Relaxed structures from a DFT study of S on Si's site at the Lomer edge dislocation in Si (Fd-3m)

They can include metastable forms and reference structures, such as a clean host or a free molecule. Learned potentials proposed many of the starting structures, and made any amorphous part.

The defect in the dipole's cell (SSi559), relaxed in r2SCAN:
560
Lattice="19.118 -19.3038 -1.9265 19.1181 19.3038 1.9234 0 0 15.3992" pbc="T T T"
Si 19.211 -17.245 0
Si 21.225 -15.859 -0.001
Si 17.398 -15.842 -0.001
Si 15.893 -11.688 -0.002
Si 19.634 -11.734 -0.002
Si 23.478 -11.718 -0.003
Si 12.126 -11.568 0.001
Si 14.049 -10.302 0
Si 17.782 -10.323 -0.001
Si 21.557 -10.334 -0.003
Si 25.457 -10.348 -0.004
Si 8.278 -6.478 0.001
Si 12.115 -6.478 0.001
Si 15.82 -6.317 0.001
Si 19.523 -6.194 0
Si 23.407 -6.125 -0.022
Si 31.32 -6.059 0.022
Si 27.406 -5.978 -0.026
Si 10.196 -5.241 0
Si 6.499 -5.026 0.001
Si 13.895 -5.027 0
Si 17.567 -4.816 -0.001
Si 21.379 -4.795 -0.002
Si 25.314 -4.684 -0.017
Si 33.376 -4.747 -0.003
Si 29.425 -4.571 -0.048
Si 9.002 -1.244 0
Si 11.381 -1.245 0
Si 5.422 -0.762 0.001
Si 14.956 -0.762 0
Si 1.56 -0.706 0.001
Si 18.808 -0.7 0.003
Si 35.935 -0.668 -0.003
Si 22.644 -0.642 0.017
Si 32.009 -0.575 -0.022
Si 26.494 -0.436 0.036
Si 18.861 -18.589 1.924
Si 17.586 -14.485 1.923
Si 21.404 -14.487 1.923
Si 19.537 -13.102 1.923
Si 23.403 -13.122 1.922
Si 15.822 -13.005 1.921
Si 10.197 -9.021 1.926
Si 14.047 -9.021 1.927
Si 17.781 -8.988 1.925
Si 21.562 -8.935 1.915
Si 25.466 -8.903 1.914
Si 29.324 -8.907 1.92
Si 8.268 -7.753 1.926
Si 12.126 -7.754 1.925
Si 15.889 -7.63 1.926
Si 19.624 -7.561 1.924
Si 23.483 -7.538 1.911
Si 27.392 -7.443 1.903
Si 10.194 -3.994 1.925
Si 6.587 -3.723 1.925
Si 13.801 -3.725 1.925
Si 17.376 -3.459 1.924
Si 21.196 -3.429 1.925
Si 25.142 -3.327 1.925
Si 33.486 -3.346 1.919
Si 29.346 -3.121 1.882
Si 8.506 -2.477 1.925
Si 11.881 -2.478 1.925
Si 4.994 -2.096 1.925
Si 15.391 -2.095 1.924
Si 19.179 -2.046 1.924
Si 23.03 -2.008 1.925
Si 35.587 -2.019 1.922
Si 27.049 -1.906 1.873
Si 31.592 -1.897 1.915
Si 7.942 1.902 1.925
Si 12.438 1.902 1.925
Si 3.947 2.028 1.926
Si 16.431 2.029 1.927
Si 20.278 2.068 1.932
Si 34.533 2.094 1.92
Si 27.603 2.432 1.904
Si 30.994 2.442 1.905
Si 10.19 3.122 1.925
Si 6.05 3.353 1.925
Si 14.331 3.351 1.926
Si 18.269 3.448 1.928
Si 22.078 3.486 1.935
Si 25.697 3.71 1.918
Si 32.916 3.699 1.915
Si 29.299 3.952 1.904
Si 8.263 7.5 1.924
Si 12.132 7.495 1.924
Si 16.038 7.573 1.925
Si 19.875 7.57 1.928
Si 23.614 7.622 1.926
Si 27.383 7.739 1.924
Si 10.199 8.944 1.923
Si 14.064 8.939 1.926
Si 17.956 8.961 1.926
Si 21.726 8.984 1.925
Si 25.46 9.005 1.924
Si 29.314 9.004 1.923
Si 23.692 12.989 1.925
Si 16.138 13.131 1.93
Si 19.995 13.105 1.927
Si 18.138 14.495 1.925
Si 21.944 14.487 1.924
Si 24.055 2.133 1.953
Si 19.209 -17.245 3.849
Si 21.225 -15.858 3.848
Si 17.398 -15.841 3.849
Si 15.89 -11.694 3.849
Si 19.636 -11.731 3.846
Si 23.479 -11.715 3.845
Si 12.118 -11.585 3.849
Si 14.041 -10.313 3.849
Si 17.779 -10.326 3.849
Si 21.559 -10.33 3.843
Si 25.457 -10.344 3.842
Si 8.277 -6.476 3.85
Si 12.114 -6.477 3.849
Si 15.822 -6.315 3.849
Si 19.525 -6.193 3.848
Si 23.396 -6.152 3.846
Si 27.362 -6.016 3.842
Si 31.287 -6.032 3.842
Si 10.195 -5.24 3.849
Si 6.495 -5.025 3.85
Si 13.896 -5.026 3.849
Si 17.571 -4.816 3.848
Si 21.387 -4.801 3.848
Si 25.291 -4.731 3.847
Si 33.35 -4.739 3.846
Si 29.324 -4.557 3.834
Si 9.003 -1.243 3.849
Si 11.384 -1.245 3.85
Si 14.966 -0.763 3.849
Si 35.918 -0.667 3.847
Si 31.977 -0.553 3.845
Si 26.653 -0.544 3.825
Si 12.834 0.55 3.849
Si 7.55 0.55 3.85
Si 16.77 0.674 3.849
Si 20.641 0.716 3.849
Si 24.514 0.768 3.847
Si 34.108 0.764 3.847
Si 28.124 1.229 3.843
Si 30.508 1.227 3.845
Si 10.193 4.584 3.85
Si 6.175 4.752 3.849
Si 25.61 5.013 3.846
Si 33.013 5.004 3.841
Si 29.304 5.204 3.835
Si 12.153 6.048 3.85
Si 8.234 6.051 3.849
Si 23.681 6.303 3.847
Si 31.225 6.447 3.841
Si 27.395 6.458 3.845
Si 22.129 15.844 3.849
Si 18.308 15.868 3.849
Si 20.322 17.253 3.849
Si 5.418 -0.762 3.85
Si 1.551 -0.707 3.85
Si 18.832 -0.705 3.85
Si 22.704 -0.66 3.851
Si 3.612 0.673 3.85
Si 14.211 4.749 3.85
Si 18.101 4.815 3.852
Si 21.911 4.831 3.859
Si 16.104 6.174 3.852
Si 19.964 6.206 3.854
Si 17.965 10.348 3.852
Si 21.733 10.316 3.851
Si 25.464 10.287 3.851
Si 14.079 10.355 3.863
Si 16.052 11.731 3.853
Si 19.891 11.739 3.851
Si 23.622 11.676 3.85
Si 12.168 11.803 3.859
Si 18.861 -18.589 5.773
Si 17.589 -14.483 5.773
Si 21.405 -14.485 5.773
Si 19.54 -13.097 5.773
Si 23.404 -13.118 5.772
Si 15.823 -13.005 5.776
Si 10.196 -9.021 5.773
Si 14.046 -9.021 5.771
Si 17.781 -8.988 5.773
Si 21.555 -8.944 5.773
Si 25.457 -8.915 5.773
Si 29.318 -8.911 5.773
Si 8.266 -7.753 5.774
Si 12.126 -7.753 5.773
Si 15.889 -7.63 5.772
Si 19.623 -7.561 5.773
Si 23.472 -7.556 5.773
Si 27.383 -7.463 5.772
Si 10.194 -3.993 5.774
Si 6.586 -3.723 5.774
Si 13.802 -3.724 5.774
Si 17.38 -3.46 5.773
Si 21.205 -3.431 5.773
Si 25.156 -3.335 5.772
Si 33.476 -3.344 5.773
Si 29.325 -3.11 5.773
Si 8.507 -2.477 5.774
Si 11.882 -2.478 5.774
Si 4.992 -2.097 5.775
Si 15.394 -2.097 5.773
Si 19.186 -2.049 5.773
Si 23.046 -2.016 5.773
Si 35.581 -2.02 5.772
Si 27.055 -1.898 5.773
Si 31.581 -1.897 5.773
Si 7.942 1.902 5.774
Si 12.442 1.901 5.774
Si 3.946 2.028 5.775
Si 16.438 2.028 5.774
Si 20.296 2.058 5.772
Si 24.095 2.1 5.773
Si 34.531 2.097 5.772
Si 27.62 2.46 5.772
Si 31.001 2.463 5.773
Si 10.191 3.121 5.774
Si 6.049 3.353 5.774
Si 14.334 3.35 5.774
Si 18.282 3.44 5.772
Si 22.106 3.463 5.774
Si 25.702 3.713 5.773
Si 32.924 3.709 5.772
Si 29.31 3.974 5.773
Si 8.262 7.501 5.773
Si 12.131 7.496 5.774
Si 16.041 7.568 5.781
Si 19.874 7.572 5.775
Si 23.619 7.615 5.774
Si 27.386 7.731 5.773
Si 10.196 8.946 5.771
Si 14.069 8.929 5.783
Si 17.955 8.961 5.776
Si 21.73 8.979 5.774
Si 25.464 8.999 5.774
Si 29.315 8.999 5.773
Si 23.687 12.991 5.773
Si 16.122 13.137 5.774
Si 19.985 13.109 5.774
Si 18.123 14.498 5.774
Si 21.936 14.487 5.774
Si 19.212 -17.244 7.697
Si 21.226 -15.858 7.697
Si 17.399 -15.841 7.697
Si 15.893 -11.689 7.699
Si 19.637 -11.731 7.701
Si 23.479 -11.715 7.7
Si 12.126 -11.568 7.697
Si 14.049 -10.303 7.697
Si 17.782 -10.323 7.699
Si 21.56 -10.33 7.702
Si 25.457 -10.344 7.703
Si 8.277 -6.477 7.699
Si 12.114 -6.477 7.698
Si 15.821 -6.316 7.697
Si 19.525 -6.193 7.697
Si 23.396 -6.152 7.699
Si 27.362 -6.016 7.703
Si 31.287 -6.032 7.702
Si 10.195 -5.24 7.699
Si 6.495 -5.026 7.699
Si 13.895 -5.027 7.698
Si 17.57 -4.817 7.697
Si 21.387 -4.801 7.698
Si 25.291 -4.73 7.698
Si 33.35 -4.739 7.699
Si 29.325 -4.557 7.71
Si 9.003 -1.243 7.699
Si 11.384 -1.245 7.699
Si 5.418 -0.762 7.699
Si 14.966 -0.763 7.697
Si 1.551 -0.707 7.699
Si 18.832 -0.705 7.697
Si 22.703 -0.659 7.694
Si 35.918 -0.667 7.697
Si 31.977 -0.553 7.7
Si 26.653 -0.544 7.721
Si 12.834 0.55 7.699
Si 7.55 0.55 7.699
Si 3.612 0.673 7.699
Si 16.77 0.674 7.697
Si 20.64 0.717 7.697
Si 24.514 0.768 7.699
Si 34.108 0.764 7.697
Si 28.124 1.229 7.701
Si 30.508 1.227 7.701
Si 10.192 4.584 7.699
Si 14.21 4.748 7.698
Si 6.175 4.753 7.699
Si 18.106 4.808 7.696
Si 21.912 4.83 7.689
Si 25.611 5.012 7.7
Si 33.013 5.004 7.703
Si 29.305 5.204 7.711
Si 12.151 6.048 7.698
Si 8.233 6.052 7.699
Si 16.112 6.162 7.698
Si 19.965 6.204 7.694
Si 23.683 6.302 7.699
Si 31.225 6.447 7.704
Si 27.396 6.457 7.701
Si 21.729 10.318 7.696
Si 25.462 10.287 7.696
Si 14.063 10.374 7.699
Si 17.959 10.351 7.699
Si 16.044 11.738 7.699
Si 19.886 11.741 7.698
Si 23.62 11.677 7.697
Si 12.139 11.833 7.699
Si 22.126 15.844 7.698
Si 18.303 15.868 7.699
Si 20.318 17.253 7.698
Si 18.869 -18.589 9.621
Si 17.587 -14.485 9.623
Si 21.404 -14.487 9.623
Si 19.538 -13.102 9.623
Si 23.403 -13.122 9.623
Si 15.825 -13.003 9.624
Si 10.197 -9.02 9.623
Si 14.048 -9.018 9.623
Si 17.782 -8.987 9.623
Si 21.562 -8.935 9.63
Si 25.466 -8.904 9.631
Si 29.325 -8.908 9.625
Si 8.267 -7.752 9.623
Si 12.126 -7.753 9.623
Si 15.891 -7.628 9.623
Si 19.624 -7.56 9.623
Si 23.483 -7.538 9.635
Si 27.392 -7.443 9.642
Si 10.194 -3.994 9.623
Si 6.587 -3.724 9.623
Si 13.801 -3.725 9.623
Si 17.375 -3.46 9.622
Si 21.195 -3.429 9.621
Si 25.142 -3.327 9.62
Si 33.486 -3.347 9.626
Si 8.506 -2.478 9.623
Si 11.881 -2.478 9.624
Si 4.995 -2.096 9.624
Si 15.391 -2.096 9.623
Si 19.178 -2.046 9.622
Si 23.03 -2.008 9.62
Si 35.588 -2.019 9.622
Si 31.592 -1.897 9.63
Si 7.942 1.902 9.623
Si 12.438 1.901 9.623
Si 3.947 2.029 9.624
Si 16.431 2.029 9.621
Si 20.279 2.066 9.616
Si 24.055 2.133 9.594
Si 34.534 2.094 9.624
Si 27.603 2.431 9.641
Si 30.994 2.442 9.641
Si 10.19 3.122 9.623
Si 6.049 3.354 9.623
Si 14.33 3.351 9.623
Si 18.271 3.445 9.622
Si 22.078 3.485 9.613
Si 25.697 3.709 9.628
Si 32.916 3.699 9.63
Si 29.299 3.952 9.641
Si 8.262 7.501 9.625
Si 12.131 7.495 9.623
Si 16.042 7.566 9.616
Si 19.876 7.568 9.619
Si 23.614 7.621 9.619
Si 27.383 7.739 9.622
Si 10.196 8.946 9.626
Si 14.07 8.929 9.615
Si 17.956 8.959 9.62
Si 21.726 8.983 9.62
Si 25.461 9.004 9.621
Si 29.315 9.003 9.622
Si 23.687 12.99 9.622
Si 16.122 13.137 9.624
Si 19.986 13.108 9.623
Si 18.123 14.497 9.623
Si 21.937 14.487 9.623
Si 29.345 -3.122 9.663
Si 27.049 -1.907 9.672
Si 19.212 -17.245 11.548
Si 21.226 -15.859 11.547
Si 17.399 -15.842 11.548
Si 15.893 -11.688 11.549
Si 19.634 -11.734 11.548
Si 23.478 -11.718 11.548
Si 12.124 -11.569 11.549
Si 14.048 -10.303 11.548
Si 17.782 -10.323 11.548
Si 21.557 -10.334 11.548
Si 25.457 -10.348 11.549
Si 8.278 -6.477 11.549
Si 12.115 -6.478 11.548
Si 15.821 -6.315 11.548
Si 19.523 -6.194 11.546
Si 31.321 -6.059 11.523
Si 10.196 -5.24 11.548
Si 6.498 -5.026 11.548
Si 13.895 -5.026 11.548
Si 17.568 -4.815 11.548
Si 21.38 -4.795 11.548
Si 33.376 -4.748 11.548
Si 9.002 -1.244 11.548
Si 11.381 -1.246 11.548
Si 5.422 -0.762 11.548
Si 14.956 -0.762 11.547
Si 1.56 -0.707 11.548
Si 18.808 -0.701 11.544
Si 35.935 -0.668 11.547
Si 22.645 -0.643 11.53
Si 26.494 -0.436 11.511
Si 7.552 0.551 11.548
Si 12.828 0.551 11.548
Si 3.617 0.674 11.549
Si 16.756 0.678 11.546
Si 20.606 0.73 11.542
Si 24.413 0.832 11.532
Si 34.12 0.759 11.547
Si 10.192 4.584 11.548
Si 14.21 4.749 11.548
Si 6.175 4.752 11.549
Si 18.099 4.815 11.547
Si 21.907 4.835 11.542
Si 25.602 5.025 11.543
Si 33.015 5.009 11.549
Si 29.311 5.228 11.546
Si 12.152 6.048 11.548
Si 8.234 6.051 11.549
Si 16.103 6.174 11.547
Si 19.961 6.208 11.546
Si 23.674 6.312 11.545
Si 27.392 6.465 11.547
Si 31.234 6.461 11.545
Si 17.966 10.346 11.545
Si 21.732 10.316 11.546
Si 25.462 10.288 11.546
Si 14.08 10.354 11.535
Si 16.053 11.73 11.544
Si 19.89 11.738 11.546
Si 23.621 11.677 11.546
Si 12.168 11.802 11.539
Si 22.129 15.844 11.548
Si 18.308 15.868 11.548
Si 20.322 17.253 11.548
Si 23.407 -6.125 11.567
Si 27.405 -5.978 11.571
Si 25.313 -4.683 11.562
Si 29.425 -4.571 11.593
Si 32.009 -0.575 11.567
Si 28.116 1.212 11.595
Si 30.511 1.189 11.566
Si 18.869 -18.589 13.475
Si 17.587 -14.485 13.473
Si 21.404 -14.488 13.473
Si 19.538 -13.102 13.473
Si 23.403 -13.123 13.472
Si 15.825 -13.003 13.473
Si 10.196 -9.019 13.474
Si 14.048 -9.018 13.474
Si 17.782 -8.986 13.473
Si 21.557 -8.941 13.472
Si 25.463 -8.909 13.472
Si 29.326 -8.907 13.472
Si 8.266 -7.752 13.474
Si 12.126 -7.752 13.474
Si 15.89 -7.628 13.473
Si 19.624 -7.559 13.473
Si 23.477 -7.55 13.472
Si 27.391 -7.454 13.472
Si 10.193 -3.995 13.474
Si 6.594 -3.726 13.474
Si 13.792 -3.727 13.474
Si 17.35 -3.462 13.473
Si 21.126 -3.435 13.473
Si 33.602 -3.358 13.472
Si 24.939 -3.268 13.473
Si 29.596 -3.134 13.472
Si 8.509 -2.478 13.474
Si 11.877 -2.478 13.474
Si 5.007 -2.096 13.475
Si 15.375 -2.095 13.473
Si 19.138 -2.039 13.473
Si 22.904 -1.973 13.473
Si 31.726 -1.974 13.472
Si 35.658 -2.029 13.472
S 26.542 -1.647 13.473
Si 7.943 1.902 13.474
Si 12.437 1.901 13.474
Si 3.948 2.028 13.474
Si 16.429 2.03 13.473
Si 20.276 2.069 13.473
Si 24.048 2.145 13.473
Si 34.534 2.095 13.471
Si 27.609 2.5 13.472
Si 30.993 2.456 13.473
Si 10.19 3.122 13.474
Si 6.05 3.353 13.474
Si 14.329 3.352 13.474
Si 18.267 3.449 13.473
Si 22.072 3.493 13.473
Si 25.68 3.732 13.472
Si 32.92 3.703 13.472
Si 29.318 3.989 13.472
Si 8.263 7.5 13.474
Si 12.132 7.495 13.474
Si 16.038 7.573 13.474
Si 19.875 7.57 13.473
Si 23.613 7.621 13.473
Si 27.382 7.741 13.473
Si 10.199 8.944 13.475
Si 14.064 8.938 13.473
Si 17.955 8.962 13.473
Si 21.726 8.984 13.473
Si 25.459 9.005 13.473
Si 29.314 9.004 13.472
Si 23.691 12.989 13.472
Si 16.139 13.13 13.468
Si 19.995 13.105 13.471
Si 18.138 14.495 13.472
Si 21.944 14.487 13.473
Si 28.115 1.213 15.349
Si 7.552 0.551 15.399
Si 12.828 0.551 15.399
Si 3.617 0.674 15.4
Si 16.756 0.678 15.4
Si 20.604 0.732 15.404
Si 24.413 0.832 15.415
Si 34.119 0.759 15.396
Si 30.51 1.188 15.379
Si 10.193 4.583 15.399
Si 14.21 4.748 15.399
Si 6.176 4.752 15.399
Si 18.1 4.815 15.4
Si 21.907 4.835 15.404
Si 25.602 5.024 15.401
Si 33.015 5.009 15.395
Si 29.311 5.228 15.399
Si 12.153 6.047 15.399
Si 8.234 6.051 15.399
Si 16.104 6.173 15.4
Si 19.961 6.208 15.401
Si 23.675 6.312 15.4
Si 27.392 6.466 15.398
Si 31.234 6.461 15.399
Si 17.964 10.349 15.399
Si 21.731 10.318 15.398
Si 25.462 10.289 15.398
Si 14.069 10.372 15.399
Si 16.051 11.736 15.399
Si 19.889 11.741 15.398
Si 23.62 11.678 15.398
Si 12.155 11.828 15.399
Si 22.15 15.841 15.398
Si 18.361 15.861 15.398
Si 20.352 17.251 15.398
